Calculated properties

- Zn5Ga (Amm2): DFT-r2SCAN colour CIELAB (L*) 92, colour CIELAB (a*) -2, colour CIELAB (b*) -3, colour CIELAB (C*) 3
- monoclinic Ti<sub>2</sub>Pd<sub>3</sub>Cu<sub>2</sub> (C2/m): DFT-r2SCAN colour CIELAB (L*) 79, colour CIELAB (a*) -1, colour CIELAB (b*) 2, colour CIELAB (C*) 2